DFT results

compound; functional; electron effective mass [m0]
spinel ZnCr2O4; r²SCAN+U; 1.20